Ba2AgBi (Fm-3m) by r2SCAN+rVV10 -> conduction-band density-of-states effective mass 0.88 m0, effective density of states in the conduction band at room temperature 2.1e+19 cm⁻³, CB1–CB2 separation 0.58 eV, m<sub>h</sub> 0.21 m0, density-of-states mass m<sub>d</sub>* for holes 1.0 m0, valence-band effective DOS at room temperature 2.6e+19 cm⁻³
PdLi<sub>2</sub>TeO<sub>6</sub> (Pnn2) by DFT-r2SCAN -> conduction-band density-of-states effective mass 9.0 m0, effective density of states in the conduction band at room temperature 6.7e+20 cm⁻³, CB1–CB2 separation 0.00 eV, m<sub>h</sub> 5.6 m0, density-of-states mass m<sub>d</sub>* for holes 7.0 m0, valence-band effective DOS at room temperature 4.7e+20 cm⁻³
NaZn<sub>3</sub>H<sub>2</sub>As<sub>3</sub>O<sub>12</sub> (C2/c) by DFT-r2SCAN -> conduction-band density-of-states effective mass 0.36 m0, effective density of states in the conduction band at room temperature 5.3e+18 cm⁻³, CB1–CB2 separation 1.96 eV, m<sub>h</sub> 2.3 m0, density-of-states mass m<sub>d</sub>* for holes 4.0 m0, valence-band effective DOS at room temperature 2e+20 cm⁻³
Co<sub>4</sub>TmBaO<sub>7</sub> (P1) by r2SCAN+U -> conduction-band density-of-states effective mass 9.6 m0, effective density of states in the conduction band at room temperature 7.4e+20 cm⁻³, separation between the lowest conduction band and the next one of the same spin 0.43 eV, exchange splitting between the conduction band minima of the two spin channels 0.01 eV, m<sub>h</sub> 7.1 m0, density-of-states mass m<sub>d</sub>* for holes 4.8 m0
Nb<sub>2</sub>FeBa<sub>3</sub>O<sub>9</sub> (C2/m) by r2SCAN+U -> conduction-band density-of-states effective mass 1.0 m0, effective density of states in the conduction band at room temperature 2.5e+19 cm⁻³, separation between the lowest conduction band and the next one of the same spin 0.09 eV, m<sub>h</sub> 7.1 m0, density-of-states mass m<sub>d</sub>* for holes 9.8 m0, valence-band effective DOS at room temperature 7.8e+20 cm⁻³
Nd3O7Ru (Amm2, no. 38) by DFT-r2SCAN -> conduction-band density-of-states effective mass 2.6 m0, effective density of states in the conduction band at room temperature 1e+20 cm⁻³, separation between the lowest conduction band and the next one of the same spin 0.00 eV, m<sub>h</sub> 38 m0, density-of-states mass m<sub>d</sub>* for holes 14 m0, valence-band effective DOS at room temperature 1.3e+21 cm⁻³
C<sub>6</sub>H<sub>8</sub>N<sub>2</sub>O<sub>6</sub> (P-1) by r2SCAN+rVV10 -> conduction-band density-of-states effective mass 3.6 m0, effective density of states in the conduction band at room temperature 1.7e+20 cm⁻³, CB1–CB2 separation 0.12 eV, m<sub>h</sub> 27 m0, density-of-states mass m<sub>d</sub>* for holes 22 m0, valence-band effective DOS at room temperature 2.5e+21 cm⁻³
W<sub>2</sub>CuYO<sub>8</sub> (P2/c) by DFT-r2SCAN -> conduction-band density-of-states effective mass 4.3 m0, effective density of states in the conduction band at room temperature 2.2e+20 cm⁻³, CB1–CB2 separation 0.00 eV, m<sub>h</sub> 3.1 m0, density-of-states mass m<sub>d</sub>* for holes 3.1 m0, valence-band effective DOS at room temperature 1.4e+20 cm⁻³
ZnRb<sub>2</sub>GeCl<sub>6</sub> (R-3) by r2SCAN+rVV10 -> conduction-band density-of-states effective mass 0.73 m0, effective density of states in the conduction band at room temperature 1.6e+19 cm⁻³, CB1–CB2 separation 2.50 eV, m<sub>h</sub> 0.65 m0, density-of-states mass m<sub>d</sub>* for holes 2.2 m0, valence-band effective DOS at room temperature 8.2e+19 cm⁻³
C14H19ClO (P21/m) by r2SCAN+rVV10 -> conduction-band density-of-states effective mass 4.3 m0, effective density of states in the conduction band at room temperature 2.3e+20 cm⁻³, CB1–CB2 separation 0.58 eV, density-of-states mass m<sub>d</sub>* for holes 24 m0, valence-band effective DOS at room temperature 2.9e+21 cm⁻³, energy spacing of the two uppermost valence bands 0.00 eV
InCsIBr (Pm) by r2SCAN+rVV10 -> conduction-band density-of-states effective mass 1.0 m0, effective density of states in the conduction band at room temperature 2.6e+19 cm⁻³, CB1–CB2 separation 1.45 eV, m<sub>h</sub> 0.57 m0, density-of-states mass m<sub>d</sub>* for holes 0.63 m0, valence-band effective DOS at room temperature 1.2e+19 cm⁻³
Co<sub>4</sub>MgO<sub>8</sub> (C2/m) by r2SCAN+U -> conduction-band density-of-states effective mass 7.4 m0, effective density of states in the conduction band at room temperature 5.1e+20 cm⁻³, separation between the lowest conduction band and the next one of the same spin 0.00 eV, m<sub>h</sub> 2.7 m0, density-of-states mass m<sub>d</sub>* for holes 2.8 m0, valence-band effective DOS at room temperature 1.1e+20 cm⁻³
NbSbO<sub>4</sub> (Cm) by DFT-r2SCAN -> conduction-band density-of-states effective mass 1.4 m0, effective density of states in the conduction band at room temperature 4.2e+19 cm⁻³, CB1–CB2 separation 0.65 eV, m<sub>h</sub> 2.2 m0, density-of-states mass m<sub>d</sub>* for holes 4.5 m0, valence-band effective DOS at room temperature 2.4e+20 cm⁻³
Bi6AmO12 (R-3) by DFT-r2SCAN -> conduction-band density-of-states effective mass 2.0 m0, effective density of states in the conduction band at room temperature 6.9e+19 cm⁻³, separation between the lowest conduction band and the next one of the same spin 0.85 eV, exchange splitting between the conduction band minima of the two spin channels 1.99 eV, m<sub>h</sub> 2.3 m0, density-of-states mass m<sub>d</sub>* for holes 4.3 m0
Ca2LaTaO6 (C2/m) by DFT-r2SCAN -> conduction-band density-of-states effective mass 0.94 m0, effective density of states in the conduction band at room temperature 2.3e+19 cm⁻³, CB1–CB2 separation 0.53 eV, m<sub>h</sub> 2.8 m0, density-of-states mass m<sub>d</sub>* for holes 3.8 m0, valence-band effective DOS at room temperature 1.9e+20 cm⁻³
NpMgTl<sub>2</sub>S<sub>4</sub> (P2/m) by r2SCAN+rVV10 -> conduction-band density-of-states effective mass 4.9 m0, effective density of states in the conduction band at room temperature 2.7e+20 cm⁻³, separation between the lowest conduction band and the next one of the same spin 0.00 eV, m<sub>h</sub> 0.76 m0, density-of-states mass m<sub>d</sub>* for holes 1.0 m0, valence-band effective DOS at room temperature 2.7e+19 cm⁻³
PbRb2Sb2Sn (P3m1, no. 156) by r2SCAN+rVV10 -> conduction-band density-of-states effective mass 0.18 m0, effective density of states in the conduction band at room temperature 1.9e+18 cm⁻³, CB1–CB2 separation 0.33 eV, m<sub>h</sub> 0.32 m0, density-of-states mass m<sub>d</sub>* for holes 0.98 m0, valence-band effective DOS at room temperature 2.4e+19 cm⁻³
Ca<sub>5</sub>Te<sub>3</sub>O<sub>14</sub> (Cmce) by DFT-r2SCAN -> conduction-band density-of-states effective mass 0.52 m0, effective density of states in the conduction band at room temperature 9.5e+18 cm⁻³, CB1–CB2 separation 1.02 eV, m<sub>h</sub> 3.5 m0, density-of-states mass m<sub>d</sub>* for holes 5.5 m0, valence-band effective DOS at room temperature 3.2e+20 cm⁻³
SrCs<sub>4</sub>Cl<sub>6</sub> (R-3c) by r2SCAN+rVV10 -> conduction-band density-of-states effective mass 0.45 m0, effective density of states in the conduction band at room temperature 7.7e+18 cm⁻³, CB1–CB2 separation 0.61 eV, m<sub>h</sub> 21 m0, density-of-states mass m<sub>d</sub>* for holes 17 m0, valence-band effective DOS at room temperature 1.8e+21 cm⁻³
VIrI<sub>6</sub> (P-31m) by r2SCAN+U+rVV10 -> conduction-band density-of-states effective mass 3.6 m0, effective density of states in the conduction band at room temperature 1.7e+20 cm⁻³, separation between the lowest conduction band and the next one of the same spin 0.81 eV, m<sub>h</sub> 3.4 m0, density-of-states mass m<sub>d</sub>* for holes 3.4 m0, valence-band effective DOS at room temperature 1.6e+20 cm⁻³
Bi<sub>2</sub>MgCaSr (Cmc2<sub>1</sub>) by r2SCAN+rVV10 -> conduction-band density-of-states effective mass 0.42 m0, effective density of states in the conduction band at room temperature 6.7e+18 cm⁻³, CB1–CB2 separation 1.06 eV, m<sub>h</sub> 0.21 m0, density-of-states mass m<sub>d</sub>* for holes 0.30 m0, valence-band effective DOS at room temperature 4.2e+18 cm⁻³
AlMnO6Te (C2/c, no. 15) by r2SCAN+U -> conduction-band density-of-states effective mass 1.7 m0, effective density of states in the conduction band at room temperature 5.5e+19 cm⁻³, separation between the lowest conduction band and the next one of the same spin 0.47 eV, exchange splitting between the conduction band minima of the two spin channels 1.97 eV, m<sub>h</sub> 2.3 m0, density-of-states mass m<sub>d</sub>* for holes 1.9 m0
AmCs<sub>2</sub>O<sub>2</sub>F<sub>4</sub> (C2/m) by DFT-r2SCAN -> conduction-band density-of-states effective mass 14 m0, effective density of states in the conduction band at room temperature 1.4e+21 cm⁻³, separation between the lowest conduction band and the next one of the same spin 0.40 eV, exchange splitting between the conduction band minima of the two spin channels 0.91 eV, m<sub>h</sub> 22 m0, density-of-states mass m<sub>d</sub>* for holes 12 m0
Ag<sub>3</sub>K<sub>2</sub>FrSb<sub>2</sub> (R-3m) by r2SCAN+rVV10 -> conduction-band density-of-states effective mass 0.28 m0, effective density of states in the conduction band at room temperature 3.7e+18 cm⁻³, CB1–CB2 separation 0.81 eV, m<sub>h</sub> 0.65 m0, density-of-states mass m<sub>d</sub>* for holes 4.0 m0, valence-band effective DOS at room temperature 2e+20 cm⁻³
Lu5GaS9 (P-1) by DFT-r2SCAN -> conduction-band density-of-states effective mass 0.88 m0, effective density of states in the conduction band at room temperature 2.1e+19 cm⁻³, CB1–CB2 separation 0.06 eV, m<sub>h</sub> 0.94 m0, density-of-states mass m<sub>d</sub>* for holes 1.1 m0, valence-band effective DOS at room temperature 2.7e+19 cm⁻³
SnTl<sub>2</sub>CdPo<sub>4</sub> (I-42m) by r2SCAN+rVV10 -> conduction-band density-of-states effective mass 0.35 m0, effective density of states in the conduction band at room temperature 5.3e+18 cm⁻³, CB1–CB2 separation 1.81 eV, m<sub>h</sub> 0.36 m0, density-of-states mass m<sub>d</sub>* for holes 0.43 m0, valence-band effective DOS at room temperature 7e+18 cm⁻³
K2Li2TeSe (P4mm) by r2SCAN+rVV10 -> conduction-band density-of-states effective mass 0.30 m0, effective density of states in the conduction band at room temperature 4.1e+18 cm⁻³, CB1–CB2 separation 0.81 eV, m<sub>h</sub> 1.1 m0, density-of-states mass m<sub>d</sub>* for holes 4.9 m0, valence-band effective DOS at room temperature 2.7e+20 cm⁻³
Cs3Zn2CoF9 (R-3m) by r2SCAN+U -> conduction-band density-of-states effective mass 3.0 m0, effective density of states in the conduction band at room temperature 1.3e+20 cm⁻³, separation between the lowest conduction band and the next one of the same spin 0.45 eV, exchange splitting between the conduction band minima of the two spin channels 0.32 eV, density-of-states mass m<sub>d</sub>* for holes 25 m0, valence-band effective DOS at room temperature 3.2e+21 cm⁻³
PtCOCl<sub>2</sub> (P4<sub>2</sub>/m) by r2SCAN+rVV10 -> conduction-band density-of-states effective mass 5.1 m0, effective density of states in the conduction band at room temperature 2.9e+20 cm⁻³, CB1–CB2 separation 0.00 eV, m<sub>h</sub> 3.2 m0, density-of-states mass m<sub>d</sub>* for holes 5.4 m0, valence-band effective DOS at room temperature 3.2e+20 cm⁻³
NbGd<sub>2</sub>KO<sub>6</sub> (C2/m) by DFT-r2SCAN -> conduction-band density-of-states effective mass 6.7 m0, effective density of states in the conduction band at room temperature 4.4e+20 cm⁻³, separation between the lowest conduction band and the next one of the same spin 0.03 eV, m<sub>h</sub> 2.8 m0, density-of-states mass m<sub>d</sub>* for holes 3.9 m0, valence-band effective DOS at room temperature 1.9e+20 cm⁻³
Ni<sub>2</sub>Fe<sub>3</sub>NbP<sub>6</sub>O<sub>24</sub> (R3) by r2SCAN+U -> conduction-band density-of-states effective mass 7.0 m0, effective density of states in the conduction band at room temperature 4.7e+20 cm⁻³, separation between the lowest conduction band and the next one of the same spin 0.01 eV, exchange splitting between the conduction band minima of the two spin channels 0.20 eV, m<sub>h</sub> 3.9 m0, density-of-states mass m<sub>d</sub>* for holes 4.0 m0
NiN<sub>2</sub>O<sub>6</sub> (Pmn2<sub>1</sub>) by r2SCAN+U -> conduction-band density-of-states effective mass 7.7 m0, effective density of states in the conduction band at room temperature 5.4e+20 cm⁻³, separation between the lowest conduction band and the next one of the same spin 0.00 eV, m<sub>h</sub> 4.2 m0, density-of-states mass m<sub>d</sub>* for holes 11 m0, valence-band effective DOS at room temperature 8.8e+20 cm⁻³